According to r2SCAN, F replacing C adjacent to the O interstitial in 4H-silicon carbide (4H polytype, charge 0, Cs symmetry, local vibrational mode: the only one, an asymmetric Si-O-Si stretch) (remark: may lie within the host's longitudinal optical band) has a fractional contribution of the defect's oxygen atom to the kinetic energy of the mode of 0.71, a greater of the fractional contributions to the mode kinetic energy from the 2 Si neighbours 1.64 Å away from the O of the defect of 0.10, a kinetic energy fraction of the mode localized on the smaller contributor of the 2 Si neighbors at 1.64 Å from the defect O of 0.08 and an inclination to the c axis of the motion of the oxygen atom in the defect of 36 °.
At the r²SCAN+rVV10 on r²SCAN geometries level, an extra Co atom in amorphous Al3O3N (charge 0, mean over cells) (remark: not checked against measurements; a learned potential made the glass; a lower path may be missing; charge or spin leaves the guest in some cells; an electronic state is unsure) shows a barrier for 10 Å migration out of its deepest site of 1.99 eV.
At the PBEsol on r²SCAN geometries level, a-SiOₓ, x = 1.5, with a single Ir interstitial (average of the lowest-energy sites of the cells) (remark: not checked against measurements; the glass is a bond-switching model) shows a (+/0) donor level above the valence band of 0.89 eV and an acceptor ionization energy (0/-) of 1.33 eV.
At the CCSD(T)//ωB97X-D3(BJ) level, gaseous TeMe(OSiMe3) (name: methyl(trimethylsiloxo)tellurium) (remark: not checked against measurements) shows a VIE of 7.87 eV, an adiabatic IP of 7.55 eV, an adiabatic electron affinity of 0.85 eV and an anion vertical detachment energy of 2.08 eV.
According to PBEsol ΔSCF on r²SCAN geometries, an O atom (bonded to 1 Si at 1.58 Å and 1 La at 2.25 Å with an angle of 110°; bonded to the added La; 3.5 Å into the amorphous SiO2 from the electrode's outer plane) at La on Si's site (2.8 Å into the amorphous SiO2 from the electrode's outer plane) in a stack of amorphous SiO$_2$ layer between (0001)-oriented ruthenium electrodes with an additional 1.1 oxygen atoms per square nanometre (remark: atoms' shifts narrowly missed their lab check; one small model of the interface; the oxide's binding energies are probably too high) has an O 1s XPS peak position in binding energy (E$_F$ = 0, calibrated to one measured peak) of 530.23 eV.
At the optB86b-vdW on r²SCAN geometries level, Ca at a substitutional site in gold (Fm$\bar{3}$m) (remark: not checked against measurements) shows a Ca defect formation energy (reference: elemental bulk Ca) of -2.14 eV.
According to TASK, O_i near the Al$_2$O$_3$/4H-SiC(0001) interface (5.0 Å into 4H-SiC from interface 2, C face (000$\bar{1}$) of 4H-SiC against Al$_2$O$_3$, bonded to 1 C + 2 Si at charge +2 and to 3 Si at charge -2) (remark: one site in one model; involves a charge that breaks a bond of the interface's own; the same calculation in HSE06 missed its lab check) has a Hubbard U of the defect level, U_eff, with q = 0 as the middle charge state of 2.18 eV and a Hubbard U of the defect level, U_eff, with q = -1 as the middle charge state of 0.75 eV.
At the harmonic transition-state theory on RPBE//rev-vdW-DF2 level, the reaction Mo((CH3)3CN)2(N(CH3)2)2* → Mo(CH3C(CH2)(CH3)N)((CH3)3CN)(N(CH3)2)2* + H* on Si-terminated tetragonal MoSi2(112) precovered with 1.8 (CH3)3CN per nm² (1.65 nm² cell) (remark: the surface itself rearranges; may be too fast, as any rise to the separated fragments isn't counted; the reactant is unbound in this method, so this means little) shows a log10(k$_f$/s⁻¹) at 200 °C of -7.8, a log10(k$_f$/s⁻¹) at 300 °C of -4.1 and a log10(k$_f$/s⁻¹) at 400 °C of -1.5.
At the RPBE on r²SCAN geometries level, vanadium replacing Os in AlOs (Pm$\bar{3}$m) shows a local magnetic moment on V of 0.82 μB.
At the BEEF-vdW on rev-vdW-DF2 geometries level, an ordered monolayer of the thiol C12H23F3S (R-SH → RS* + ½ H2, R = 12,12,12-trifluorododecyl) on bare Ir(111) (3.93 molecules per nm², 1 per cell) (remark: not checked against measurements; a thicker slab probably binds a little more strongly) shows a ΔE$_{rxn}$ per molecule (vs uncoated surface + gas, negative if favourable) of -2.22 eV.
According to r2SCAN, B replacing Ga adjacent to a N interstitial in wurtzite gallium nitride (P6$_3$mc) (charge +2, Cs symmetry, atom: the defect's B, with 3 N as neighbours) has an ω$_E$ (stiffest axis, all other atoms clamped) of 1031 cm⁻¹, an Einstein wavenumber along the intermediate principal axis (all other atoms fixed) of 946 cm⁻¹ and an Einstein wavenumber along the softest principal axis (all other atoms fixed) of 641 cm⁻¹.
At the HSE06 on r²SCAN geometries level, 4H-SiC:Pb (P63mc, [Pb] = 1.3×10²¹ cm⁻³, 2.78% of Si sites) (r2SCAN cell dimensions of the dopant-free crystal, periodic neutral dopants, h site 4-fold coordinated by C, local point group 3m, spin-orbit effects excluded) (remark: not checked against measurements; another form is close in energy, and other methods may prefer it) shows an impurity scattering potential for electrons (rms matrix element times cell volume) at q = 0.79 Å⁻¹ and 0.40 eV from the conduction band edge of 17 eV Å³.
At the r2SCAN level, Co replacing Al in alpha-alumina (R$\bar{3}$c) (net spin moment: 1 μB for charge +1, 0 μB for charge 0) (remark: such values missed their lab check) shows a PL band width W(0 K) for electron capture by the +1 state of 0.68 eV.
According to r²SCAN ΔSCF on r²SCAN+rVV10 geometries, a C atom (bonded to 3 C and Pt) of intact adsorbed Pt(MeCp)Me3 on bare ($\bar{1}$11) surface of monoclinic HfO$_2$ (0.76 nm⁻² coverage) (remark: not checked against measurements) has a core-level C 1s binding-energy shift (relative to C bonded to 3 C and Pt in gaseous Pt(MeCp)Me3) of -0.04 eV, an initial-state part of the C 1s shift (relative to C bonded to 3 C and Pt in gaseous Pt(MeCp)Me3) of 0.83 eV and a final-state (screening) part of the C 1s shift (relative to C bonded to 3 C and Pt in gaseous Pt(MeCp)Me3) of -0.87 eV.
According to HSE06, Pt replacing Ba in tetragonal perovskite barium titanate (remark: the perfect host is probably unstable at 0 K) has a zero-phonon line for electron capture in charge state +1 of 2.04 eV, a lattice relaxation energy for electron capture by the +1 charge state of 1.12 eV, a mean phonon energy ħω for electron capture at q = +1 of 69 meV, a lower bound on the Huang–Rhys factor S for electron capture in charge state +1 of 16.2, a classical activation energy for non-radiative electron capture by a centre of charge +1 of 0.19 eV and a photoluminescence peak energy for radiative recombination of a conduction-band electron with the defect in charge state +1 of 0.92 eV.
At the LDA level, polar orthorhombic HfO$_2$ (No. 29) with 1.56% of the anions replaced by C and 1.56% of the O sites vacant to balance charge (Hf$_{32}$CO$_{62}$ cell at zero stress, coherent polarization reversal along the Pbcm pathway, O ions moving across the cation planes) (remark: not checked against measurements) shows a switching barrier E$_b$ of 186.4 meV per formula unit, an energy difference between the reversed and initial states at fixed dopant positions of 0.2 meV per formula unit and a half the switched polarization along c of 73.7 μC cm⁻².
At the DD-r²SCAN + one-dimensional multiphonon theory with HSE06 coupling level, the H interstitial in cubic yttrium oxide (total magnetic moment 1 μB for q = 0 and 0 μB for q = -1, metastable configuration at q = 0) (remark: one charge is never the lowest (negative U); the host also self-traps holes; from an extrapolated curve; such values missed their lab check badly, and real capture can be far faster) shows a hole capture cross section by direct multiphonon emission at room temperature for the defect in charge state -1 of 7.9e-17 cm².
At the RPBE on r²SCAN geometries level, Mn replacing B in hafnium diboride (P6/mmm) (chemical potentials bounded by the elemental phases or spontaneous vacancy formation, competing compounds not considered) (remark: not checked against measurements; may not be converged with the cell's size) shows a solution energy of Mn under Hf-rich conditions, relative to bulk Mn of 3.35 eV and a solution energy of Mn under B-rich conditions, relative to bulk Mn of 4.82 eV.
At the optB88-vdW//rev-vdW-DF2 level, the reaction Sc(Me-amd)Cp2* → Sc(CH3NC(CH3)NCH2)Cp2* + H* on Sc/Si-terminated ScSi(010) (axes c < a < b) (Me-amd: N,N'-dimethylacetamidinate) (remark: the same calculation in rev-vdW-DF2 missed its lab check; further bonds break past the saddle) shows a saddle-point energy with respect to the gaseous reactant of -1.73 eV.
At the r2SCAN level, a Ga atom (bonded to 4 O; 2.86 Å from the defect) at interstitial H (charge -1; as H on metal; nearest metals Ga at 1.7 Å, Ga at 1.8 Å, Ga at 2.7 Å, Ga at 2.9 Å and Zn at 3.2 Å) in amorphous In-Ga-Zn oxide (In:Ga:Zn = 1:4:1) (remark: not checked against measurements; a learned potential made the glass; usually not the lowest form at this charge; without the cell's charged background, about 0.2 eV higher per unit of positive charge; with the core hole its sign may differ) shows an initial-state chemical shift of the Ga 1s binding energy from its mean in the defect-free film of 0.03 eV and an initial-state Ga 1s core-level binding energy shift relative to the same atom in the defect-free structure of -0.07 eV.
According to HSE06, an added Se atom (bonded to 2 Si at 2.09 to 2.24 Å with an angle of 96°; 4.2 Å into the amorphous Si3N4 from the interface) at an N dangling bond (backed by two Si) with Se in place of the N (charge 0; 4.2 Å into the amorphous Si3N4 from the interface) in a stack of SiO$_2$/Si$_3$N$_4$ (remark: one small model of the interface) has a ground-state IAO charge of Se of -0.21 e.
At the LDA level, Ba$_5$O$_{13}$Sn$_4$ (I4/mmm) shows a total (electronic + ionic) dielectric constant (at 0 K) of 19.
According to HSE06, Mg on Bi's site in rhombohedral Bi2Te3 (R-3m) (remark: this method missed its lab check) has a highest stable defect charge state of 0.00 e and a minimum stable charge state of -1 e.
At the harmonic transition-state theory on rev-vdW-DF2 level, Si$_2$H$_6$(ads) → SiH$_3$SiH$_2$(ads) + H(ads) on C54 TiSi$_2$(111) (Si termination, C$_6$H$_6$ precoverage 1.7 nm⁻²) (supercell area of 1.82 nm²) (remark: this method missed its lab check on clean surfaces' barriers) shows a log10 of the reverse rate constant in s⁻¹ at 300 °C, per site at unit coverages of 9.9 and a decadic logarithm of the reactive sticking coefficient at 300 °C in the absence of blocking by the layer of 0.0.
According to DD-r²SCAN, Mg replacing Zr in m-zirconia (net spin moment: 0 μB for charge 0, 1 μB for charge -1) (remark: one charge is never the lowest (negative U)) has a configuration-coordinate difference ΔQ between the q = 0 and q = -1 equilibrium geometries of 5.26 amu^½ Å and a largest atom displacement on changing charge state, 0/-1 of 0.82 Å.
According to harmonic transition-state theory on rev-vdW-DF2, the reaction H2O* → OH* + H* on Ru(0001) precovered with 2.9 PF3 per nm² (1.02 nm² cell) (remark: this method missed its lab check on clean surfaces' barriers; any barrier to entering the layer is left out) has a decadic logarithm of the reactive sticking coefficient at 300 °C in the absence of blocking by the layer of -3.4.
At the rev-vdW-DF2//r²SCAN+rVV10 level, the reaction Sn(OiPr)3* + F* + iPrOH(g) → Sn(OiPr)4* + HF(g) at a top Sn atom (originally bonded to 5 O and 1 F) on fluorinated rutile SnO2(110), with 9.3 F per nm² (1.29 nm² cell) (remark: not checked against measurements; a state may be metastable; crowded by its periodic images; sensitive to the slab's thickness) shows a ΔE of ligand uptake of 0.79 eV.
According to DD-PBE0 on r²SCAN geometries, interstitial Ag in OH-containing a-SiO$_2$ at one OH group per six Si (net charge +1, mean of the cells) (remark: not checked against measurements; the glass is a bond-switching model) has a barrier for 10 Å migration out of its deepest site of 0.61 eV.
According to HSE06 on r²SCAN geometries, an In atom (bonded to 5 O; 3.85 Å from the defect) at an O vacancy (charge +2; the missing O was bonded to 1 In, 2 Ga and 1 Zn; nearest metals In at 2.0 Å, Ga at 2.0 Å, Zn at 2.2 Å, Ga at 2.4 Å and Ga at 3.4 Å) in amorphous In-Ga-Zn oxide (In:Ga:Zn = 2:3:1) (remark: such values missed their lab check, which had only other elements; a learned potential made the glass; includes a lasting rearrangement of the glass) has a ¹¹⁵In quadrupolar coupling constant C_Q of 232 MHz.
According to binary-encounter-Bethe (BEB) theory on G0W0 levels//ωB97X-D3(BJ), gaseous Mg(EtCp) (name: (ethylcyclopentadienyl)magnesium) (remark: not checked against measurements) has a k$_{ion}$ (Maxwellian electrons, k$_{BT}$ = 2 eV) of 1.9e-15 m³/s, a k$_{ion}$ (Maxwellian electrons, k$_{BT}$ = 3 eV) of 9.4e-15 m³/s, a k$_{ion}$ (Maxwellian electrons, k$_{BT}$ = 5 eV) of 4.3e-14 m³/s and a k$_{ion}$ (Maxwellian electrons, k$_{BT}$ = 10 eV) of 1.8e-13 m³/s.
At the r²SCAN on r²SCAN+rVV10 geometries level, reacted CF2 (split into CF (on W) and F (on W)) on bare (110)-oriented tungsten surface (0.88 nm⁻² coverage) (remark: other products may be lower) shows a work function after adsorption of 5.09 eV.
According to r²SCAN+rVV10, a cluster of 5 Nb atoms on the bare GaAs(110) surface (most stable horizontal arrangement) (remark: the flat form isn't level) has a r$_{min}$(Nb-Nb) within the cluster of 2.56 Å, a min. distance to a surface arsenic atom of 2.57 Å, a Bader charge transfer from the cluster to the support (positive when the cluster loses electrons) of 3.16 e, a Hirshfeld net spin population N↑ − N↓ of the cluster of 2.5 μB and a cluster/support interaction energy with the isolated cluster kept at its adsorbed geometry (positive for attraction) of 13.77 eV.